Calculated properties

According to ωB97M-V//r2SCAN+rVV10, the ligand transfer F* + SiCl4 → Cl* + SiFCl3, which hands Cl to a top Al atom (originally bonded to 3 O and 3 F) on fluorinated α-Al2O3(0001) with 15.3×10¹⁴ F/cm² (1.37 nm² cell) (remark: r2SCAN+rVV10 missed its lab check on barriers; a higher saddle may lie on the way; a surface atom is also pulled from its site) has a reaction barrier with respect to the adsorbed reactant of 3.15 eV, a ΔETS (relative to the separated reactants) of 2.80 eV, a reverse activation barrier relative to the adsorbed products of 1.08 eV and an effective activation energy Ea,eff (largest uphill climb from any state to a later one, desorption included) of 3.15 eV. At the HSE06-D3(BJ)//r2SCAN+rVV10 level, the reaction Cl* + H* → HCl(g) (recombinative desorption) at the two atoms of one dimer (Ge-Cl and Si-H) on otherwise hydrogen-covered germanium (001)-(2×1) surface (2.56 nm² cell) (remark: r2SCAN+rVV10 missed its lab check on barriers; the saddle may be that of another motion) shows an Ea of 2.26 eV, an Ea,rev (from adsorbed products) of 0.02 eV and a maximum uphill energy along the full pathway through desorption, from any state to any later one of 2.41 eV. According to r2SCAN+rVV10, the reaction Si-H* + MoOCl4 → Si-MoOCl3* + HCl (ligand exchange on a hydrogen-ended surface) on Si(100)-(2×1)-H with singly H-terminated dimer atoms (1.18 nm² cell) (remark: not checked against measurements; a higher saddle may lie on the way; a more strongly bound state lies off this path; the path was followed in a higher electronic state) has an activation energy with respect to the adsorbed reactant of 1.09 eV and a maximum uphill energy along the full pathway through desorption, from any state to any later one of 1.09 eV. At the ωB97M-V//r2SCAN+rVV10 level, the ligand transfer F* + SiCl4 → Cl* + SiFCl3, which hands Cl to a top Hf atom (originally bonded to 5 F and 1 O) on amorphous HfO2 with 6.7 F per nm² (1.19 nm² cell) (remark: r2SCAN+rVV10 missed its lab check on barriers; one patch of a glass that a learned potential made; the surface is metastable, as it has a lower form) shows a reaction barrier with respect to the adsorbed reactant of 0.81 eV, a ΔETS (relative to the separated reactants) of 0.12 eV, a reverse activation barrier relative to the adsorbed products of 0.80 eV and an effective activation energy Ea,eff (largest uphill climb from any state to a later one, desorption included) of 0.81 eV. At the ωB97M-V//r2SCAN+rVV10 level, the etch step (*N)2(*NH)SiH + HF(g) + H2O(g) → (*N)2(*NH)SiF + H2(g) + H2O(g) (HF replacing H, with H2O as the proton's relay) on β-Si3N4(0001) with 6.0 Si-H and 6.0 NH per nm² (1.50 nm² cell) (remark: r2SCAN+rVV10 missed its lab check on barriers) shows a reaction barrier with respect to the adsorbed reactant of 1.80 eV, a ΔETS (relative to the separated reactants) of 0.87 eV and a reverse activation barrier relative to the adsorbed products of 2.81 eV. At the optB88-vdW//r2SCAN+rVV10 level, the reaction C2H3O2* + H* → AcOH at a full inhibitor layer of acetic acid (bound by AcOH + OH* → C2H3O2* + H2O; 0.7 per nm²) on methyl-terminated amorphous SiO2 with residual OH (2.8 Si-CH3 and 1.4 OH per nm²), a model of SiOCH (1.45 nm² cell) (remark: r2SCAN+rVV10 missed its lab check on layers' densities and losses; a lower path may exist; one patch of a glass that a learned potential made; the products lie above the transition state; the saddle may be that of another motion; the slab may have a lower form) shows an Ea of 0.86 eV. According to RPBE//r2SCAN+rVV10, the reaction SiH2* → SiH* + H* (decomposition of an adsorbed fragment; the group's H moves to a surface Ge atom that is bonded to its site) bridging neighbouring atoms of two dimers in one row (Ge and Ge) on otherwise clean Ge(001)-2×1 under −1.5% in-plane strain (2.48 nm² cell) (remark: r2SCAN+rVV10 missed its lab check on barriers) has an Ea of 1.15 eV and a reverse reaction barrier of 0.59 eV. According to HSE06-D3(BJ)//r2SCAN+rVV10, the reaction O-SiH2I* + H2O → O-SiH2(OH)* + HI (co-reactant's ligand exchange; following O-H* + SiH2I2 → O-SiH2I* + HI; the grafted Si is bonded to one O of the surface) on amorphous InGaZnO4 with 6.9 OH/nm² (1.16 nm² cell) (remark: r2SCAN+rVV10 missed its lab check on barriers; a higher saddle may lie on the way; a lower path may exist; one patch of a glass that a learned potential made) has an activation barrier from an intermediate of 0.99 eV, an energy of the transition state above the separated reactants of -0.01 eV, a ΔE‡_rev (referenced to an intermediate) of 1.38 eV and a maximum uphill energy along the full pathway through desorption, from any state to any later one of 1.55 eV. According to rev-vdW-DF2//r2SCAN+rVV10, the reaction Hf(NMe2)4 → C8H23HfN4* + H* (by C-H scission, on the surface's metal atoms; Hf(NMe2)4 = tetrakis(dimethylamido)hafnium) on TiN (100), bare (1.16 nm² cell) (remark: r2SCAN+rVV10 missed its lab check on barriers; crowded by its periodic images) has an energy barrier with respect to the adsorbed state of 1.01 eV and a saddle-point energy relative to the isolated reactants of -1.50 eV. At the optB88-vdW//r2SCAN+rVV10 level, the reaction APTES → C9H22NO3Si* + H* (by C-H scission; APTES = (3-aminopropyl)triethoxysilane) on clean tungsten (110) surface (1.13 nm² cell) (remark: r2SCAN+rVV10 missed its lab check on barriers) shows an energy barrier with respect to the adsorbed state of 0.49 eV and a saddle-point energy relative to the isolated reactants of -2.05 eV. According to HSE06-D3(BJ)//r2SCAN+rVV10, the ligand transfer F* + AlCl3 → Cl* + AlFCl2, which hands Cl to a top Al atom (originally bonded to 5 F) on (01-12) surface of α-AlF3 at its pentacoordinate site (1.92 nm² cell) (remark: r2SCAN+rVV10 missed its lab check on barriers; no saddle was found; the ligand ends on another atom) has a reaction barrier with respect to the adsorbed reactant of 2.80 eV. At the HSE06-D3(BJ)//r2SCAN+rVV10 level, the ligand transfer F* + SiCl4 → Cl* + SiFCl3, which hands Cl to a top In atom (originally bonded to 3 O and 3 F) on fluorinated bixbyite In2O3(111), with 3.4 F per nm² (1.78 nm² cell) (remark: r2SCAN+rVV10 missed its lab check on barriers) shows a reaction barrier with respect to the adsorbed reactant of 0.72 eV, a ΔETS (relative to the separated reactants) of 0.13 eV, a reverse activation barrier relative to the adsorbed products of 1.74 eV and an effective activation energy Ea,eff (largest uphill climb from any state to a later one, desorption included) of 0.72 eV. According to optB88-vdW//r2SCAN+rVV10, the reaction HfCp(OMe)3 → Hf(C5H5)(OMe)2* + OMe* (HfCp(OMe)3 = (cyclopentadienyl)trimethoxohafnium) on amorphous TiO2 with 4.1 OH/nm² (1.46 nm² cell) (remark: r2SCAN+rVV10 missed its lab check on barriers; one patch of a glass that a learned potential made; the saddle may be that of another motion) has an energy barrier with respect to the adsorbed state of 0.61 eV and a saddle-point energy relative to the isolated reactants of -1.62 eV. At the RPBE//r2SCAN+rVV10 level, the reaction SiMe(NMe2)3 → C7H20N3Si* + H* (by C-H scission; SiMe(NMe2)3 = tris(dimethylamino)(methyl)silane) on clean molybdenum (110) surface (1.12 nm² cell) (remark: r2SCAN+rVV10 missed its lab check on barriers) shows an energy barrier with respect to the adsorbed state of 0.09 eV and a saddle-point energy relative to the isolated reactants of 1.36 eV. At the HSE06-D3(BJ)//r2SCAN+rVV10 level, the reaction Ge2H6(g) → GeH3* + GeH3* (dissociative adsorption; GeH3 goes to the Si atom and GeH3 to the As atom) at the two atoms of one dimer (bare Si and bare As) on otherwise hydrogen-covered silicon (001)-(2×1) surface (2.36 nm² cell) (remark: r2SCAN+rVV10 missed its lab check on barriers) shows an activation energy with respect to the adsorbed reactant of 0.70 eV, an energy of the transition state above the separated reactants of 0.06 eV and an overall reaction barrier, maximum energy rise from any state to a subsequent state of 0.70 eV. At the HSE06-D3(BJ)//r2SCAN+rVV10 with a CCSD(T) cluster correction level, the reaction H* + H* → H2(g) (recombinative desorption) at neighbouring atoms of two dimers in one row (Si-H and C-H) on H-covered Si(001)-2×1 (2.36 nm² cell) (remark: r2SCAN+rVV10 missed its lab check on barriers) shows an Ea of 3.36 eV. According to r2SCAN+rVV10, the ligand transfer F* + Al(CH3)3 → CH3* + AlF(CH3)2, which hands CH3 to a top Li atom (originally bonded to 5 F) on LiF (100) (1.18 nm² cell) (remark: this method missed its lab check on barriers; a lower path may exist; no saddle was found; the ligand ends on another atom) has a reaction barrier with respect to the adsorbed reactant of 2.71 eV.